{"formula": "SrMgZn₂O₄", "sg": "I-42m", "xc": "DFT (r2SCAN)", "electron effective mass [mₑ]": 0.29}
{"formula": "Na₃NdTm₂Se₆", "sg": "C2/m", "xc": "r2SCAN+rVV10", "electron effective mass [mₑ]": 0.50}